Simulation summary

[r²SCAN] Mg3PtPd2Ga3(10-10) surface (P-62m, #189), 6.0 Å thick (remark: doubtful): D(E) averaged from about 0.2 eV below to about 0.2 eV above EF = 0.288 states/eV per atom
[PBEsol] LuZnSn2(100) surface (P4/nmm, #129), 4.3 Å thick (remark: doubtful): D(E) averaged from about 0.2 eV below to about 0.2 eV above EF = 0.492 states/eV per atom
[mBEEF] MgHf2Ir3 (P4/mmm), (101) surface, 9.0 Å film: D(E) averaged from about 0.2 eV below to about 0.2 eV above EF = 0.487 states/eV per atom
[r²SCAN] NbRh2Zn (I4/mmm), (100) surface, 4.0 Å film: D(E) averaged from about 0.2 eV below to about 0.2 eV above EF = 0.956 states/eV per atom
[r²SCAN] Y3PtGa3Sn2(10-10) surface (P-62m, #189), 6.3 Å thick (remark: doubtful): D(E) averaged from about 0.2 eV below to about 0.2 eV above EF = 0.426 states/eV per atom
[r2SCAN-L] Ta3W4Cr (P4/mmm, #123): D(E) averaged from about 0.2 eV below to about 0.2 eV above EF = 0.512 states/eV per atom
[HSE12s] SrPtAgGa2 (P4/nmm), (100) surface, 6.6 Å film (remark: doubtful): D(E) averaged from about 0.2 eV below to about 0.2 eV above EF = 0.402 states/eV per atom
[r2SCAN+rVV10] RuIrO4(110) surface (I41md, #109), 8.9 Å thick: D(E) averaged from about 0.2 eV below to about 0.2 eV above EF = 0.722 states/eV per atom
[LDA] Mn2FeAs(110) surface (F-43m, #216), 4.0 Å thick: D(E) averaged from about 0.2 eV below to about 0.2 eV above EF = 0.850 states/eV per atom, spin polarization near the Fermi level = -10.41 %, largest local magnetic moment (spin contribution) = 4.043 μB
[LDA] La3Ag2Al4, (001) film, about 8 Å thick (on the ordered crystal's own axes), with In for the outermost Al: D(E) averaged from about 0.2 eV below to about 0.2 eV above EF = 0.576 states/eV per atom
[HSE06] HfTaAg (P4/nmm): D(E) averaged from about 0.2 eV below to about 0.2 eV above EF = 0.627 states/eV per atom
[PBEsol] YB2C(010) surface (Pbam, #55), 6.8 Å thick: D(E) averaged from about 0.2 eV below to about 0.2 eV above EF = 0.349 states/eV per atom
[GAM] Ni5In(100) surface (Cmmm, #65), 7.3 Å thick: D(E) averaged from about 0.2 eV below to about 0.2 eV above EF = 1.615 states/eV per atom, spin polarization near the Fermi level = -73.48 %, largest local magnetic moment (spin contribution) = 0.607 μB
[PBEsol] ZrNb4Mn5 (P4/mmm), (101) surface, 6.0 Å film: D(E) averaged from about 0.2 eV below to about 0.2 eV above EF = 0.912 states/eV per atom, spin polarization near the Fermi level = 0.80 %, largest local magnetic moment (spin contribution) = 3.713 μB
[BLYP] V3Ni2(110) surface (I4/mmm, #139), 3.5 Å thick: D(E) averaged from about 0.2 eV below to about 0.2 eV above EF = 1.456 states/eV per atom
[r²SCAN] La3RhIn3Sn2 (P-62m): D(E) averaged from about 0.2 eV below to about 0.2 eV above EF = 0.420 states/eV per atom
[PBEsol] W3Cr (Fm-3m, #225): D(E) averaged from about 0.2 eV below to about 0.2 eV above EF = 0.530 states/eV per atom, ⟨vF⟩ = 4.277 10⁵ m/s, isotropic shear modulus μ (Hill approximation) = 144.6 GPa, Hill Young's modulus EH = 375.0 GPa, elastic tensor component C11 = 528.8 GPa, elastic tensor component C12 = 197.4 GPa
[HISS] Sc2RuGeSi(010) surface (C2/m, #12), 4.0 Å thick: D(E) averaged from about 0.2 eV below to about 0.2 eV above EF = 0.483 states/eV per atom
[r²SCAN] Co4Ni5 (I4/mmm), (001) surface, 5.2 Å film: D(E) averaged from about 0.2 eV below to about 0.2 eV above EF = 0.853 states/eV per atom, spin polarization near the Fermi level = -70.76 %, largest local magnetic moment (spin contribution) = 2.114 μB
[mBEEF] Heusler ScPd2Al(110) surface, 8.9 Å thick (remark: doubtful): D(E) averaged from about 0.2 eV below to about 0.2 eV above EF = 0.532 states/eV per atom
[LDA] SrAu2AgZn2(10-10) surface (P-3m1, #164), 15.4 Å thick: D(E) averaged from about 0.2 eV below to about 0.2 eV above EF = 0.367 states/eV per atom
[HSE06] Y2SbTe (P4/mmm), (110) surface, 12.2 Å film (remark: doubtful): D(E) averaged from about 0.2 eV below to about 0.2 eV above EF = 0.279 states/eV per atom
[SCAN+rVV10] MnS2 (manganese disulphide) (P-3m1, #164): D(E) averaged from about 0.2 eV below to about 0.2 eV above EF = 0.102 states/eV per atom, spin polarization near the Fermi level = 70.91 %, largest local magnetic moment (spin contribution) = 3.162 μB; vs lab value: MnS2 (pyrite, Pa-3): ordered moment = 5 μB (for Mn)
[HISS] Cu3Si2 (R-3m), (10-11) surface, 6.9 Å film: D(E) averaged from about 0.2 eV below to about 0.2 eV above EF = 0.290 states/eV per atom
[N12] YRh2Sn (P63/mmc), (10-10) surface, 11.5 Å film: D(E) averaged from about 0.2 eV below to about 0.2 eV above EF = 0.737 states/eV per atom
[HSE06] Ag4In5 (C2/m, #12): D(E) averaged from about 0.2 eV below to about 0.2 eV above EF = 0.269 states/eV per atom
[rMS-RPBEl] In2Te (C2/m, #12): D(E) averaged from about 0.2 eV below to about 0.2 eV above EF = 0.395 states/eV per atom
[HISS] Au2Ga2Sn(0001) surface (P63/mmc, #194), 6.4 Å thick (remark: doubtful): D(E) averaged from about 0.2 eV below to about 0.2 eV above EF = 0.449 states/eV per atom
[HISS] Pd4Cu5 (Immm, #71): D(E) averaged from about 0.2 eV below to about 0.2 eV above EF = 0.211 states/eV per atom
[WC+SOC] YPd2Au8, (100)-oriented slab, ~7 Å thick, indexed on the ordered crystal's axes, outermost Au replaced by Ag (remark: doubtful): D(E) averaged from about 0.2 eV below to about 0.2 eV above EF = 0.431 states/eV per atom
[r²SCAN] Rh5NiAl4(110) surface (P4/mmm, #123), 8.4 Å thick: D(E) averaged from about 0.2 eV below to about 0.2 eV above EF = 0.502 states/eV per atom, spin polarization near the Fermi level = -14.39 %, largest local magnetic moment (spin contribution) = 1.127 μB
[r2SCAN+D3(BJ)] MgZnO2, (001) film, about 12 Å thick ({110} on the underlying cubic axes), with Cu for the outermost Zn: D(E) averaged from about 0.2 eV below to about 0.2 eV above EF = 0.209 states/eV per atom, spin polarization near the Fermi level = -97.20 %, largest local magnetic moment (spin contribution) = 0.572 μB